Computed values

crystal & space group & case & method & remark & result \\
\hline
Cu6Zn5Al & Cmmm & - & PBEsol & - & formation energy -0.1 eV/atom \\
CdZnSi₂As₄ & C2 & - & MS1 & doubtful: it includes the strain energy of another functional's geometry & energy of mixing from ZnSiAs2 and CdSiAs2 in the I-42d structure 10.83 meV/atom \\
(110) Ni₄CoFe surface & Pmm2 & 4.0 Å thick layer & r²SCAN & - & mean distance to the nearest neighbour 2.387 Å; distance between the film's outermost nuclei 2.076 Å; shortest distance between two atoms 2.367 Å \\
Al₈YCa₃ & P3m1 & neutral boron interstitial (Bᵢ), 36-atom supercell, elemental reference states & MACE-MPA-0 (machine-learned potential) & - & formation energy 1.6 eV \\
(110) Ni₂PtCo₂ surface & I4/mmm & 7.3 Å thick layer & HSE03 & doubtful: the run may have ended in a false, metastable or unconverged electronic or spin state & work function 4.5 eV \\
(100) In₂PdPtBa surface & P4/nmm & 9.5 Å thick layer & MS0 & doubtful: the cells may differ in a second way, such as a distortion that only some of them made, so their differences needn't come from the stated change & density of states within about 0.2 eV of the Fermi level 0.517 states/eV per atom \\
CoTi₃Zr₃Se₂ & P31m & neutral selenium vacancy (VSe), supercell size: 27 atoms & r²SCAN & - & mean outward shift of the defect site's first shell of neighbours -0.009 Å; largest shift of a host atom 0.099 Å \\
VMo₃S₃Se₅ & P3m1 & arsenic-for-selenium substitution (As_Se) (site 4 of 5), 1 of 15 replaced & PET-OMat-S (machine-learned potential) & doubtful: it includes the strain energy of another functional's geometry & substitution energy 1.2 eV \\
Sn₂Ca & R3̄m & indium-for-tin substitution (InSn) (6-fold site), 25% In substitution & r²SCAN & - & lattice constant a 4.550 Å; lattice constant c 30.88 Å; mean distance from the doped site to its 6 nearest neighbours 3.022 Å; change in volume per atom -0.299 % \\
B2 CuGd & - & - & HSEsol & - & net magnetic moment 3.6 μB/atom \\
NiCo₂Si₃ & - & film with its surfaces parallel to the (112̄0) planes, around 8 Å thick, {110} surface in the parent cubic setting, substitutional Ir on the outermost Co sites & LDA & - & density of states within about 0.2 eV of the Fermi level 0.510 states/eV per atom \\
Ba2Pb2HfZr3O12 & P-4m2 & - & SevenNet-l3i5 (machine-learned potential) & - & volume 15 Å³/atom \\
NiPt₆Co₅ & Immm & neutral platinum vacancy (VPt) (next to 7 Co, 1 Ni and 4 Pt), supercell size: 36 atoms & r²SCAN & - & density of states within about 0.4 eV of the Fermi level 0.811 states/eV per atom; spin polarisation near the Fermi level -59.02 %; largest spin moment on one atom 2.249 μB \\
V2CS & R-3m & (11-20) surface, 7.6 Å film & LDA & doubtful: it includes the strain energy of another functional's geometry & surface energy 2.7 J/m2 \\
GaCoFeV & F4̄3m & - & PBEsol+DMFT & - & largest lasting moment of a d shell in the paramagnet 0.590 μB; largest instantaneous moment of a d shell 1.798 μB \\
chalcopyrite-type ZnGeP₂ & - & copper-for-germanium substitution (CuGe), 1 of 8 replaced & r²SCAN & - & lattice constant a 5.430 Å; lattice constant c 10.68 Å; mean distance from the doped site to its 4 nearest neighbours 2.258 Å; change in volume per atom -1.059 % \\
La5Sn3Br & P63/mcm & - & r2SCAN+SOC & - & density of states within about 0.4 eV of the Fermi level 0.769 states/eV per atom \\
(110) Ni₂MnSc₃ surface & P4/mmm & 4.4 Å thick layer & PBEsol & - & net magnetic moment 0.4 μB/atom \\
Sn₄Ti₆Hf & R3̄m & - & PBEsol & - & bulk modulus 120 GPa \\
(010) AlAu₂ surface & Cmc2₁ & 13.3 Å thick layer & HISS & - & work function 4.8 eV \\
VTi₃HfN₅ & Cm & - & r²SCAN & doubtful: a missing or small moment may come from starting with too little spin, or none & density of states within about 0.4 eV of the Fermi level 0.399 states/eV per atom \\
Ti2TaNbC4 & I4/mmm & Si substituting for C (next to 2 Nb, 2 Ta and 2 Ti), 1 in 16 & PET-OMat-S (machine-learned potential) & - & substitution energy 3.4 eV \\
TlMnCl3 & Pnma & - & PBEsol+DMFT & - & largest lasting moment of a d shell in the paramagnet 4.876 μB; largest instantaneous moment of a d shell 4.888 μB \\
(112̄0) SnCdO₃ surface & R3c & 5.5 Å thick layer & HISS+SOC & - & ionization energy 7.6 eV \\